Simulation summary

| Crystal | Space group | Case | Method | Result |
|---|---|---|---|---|
| trigonal PdAuCoSn₂ | P3m1 | - | PET-OMat-S (machine-learned potential) | lowest ω_opt(Γ) (< 0 if imaginary) 68.37 cm^-1 |
| trigonal SnI₂ | P3m1 | +2.25% shear strain between [0001] and [1-100] | rVV10 | strain energy 0.536 meV atom⁻¹; τ_shear 0.184 GPa |